When Va_Cu× (next to 4 Al, 2 Cu and 2 V) in Al2 Cu5 V1 [Pmmm] (pure-element reservoirs, 32-atom supercell) is calculated with r²SCAN, the formation energy is 0.9 eV.
When F4 Ge1 Mg1 [P1] is calculated with rVV10, the lowest optical phonon at the zone centre (negative if imaginary) is 58.38 cm⁻¹.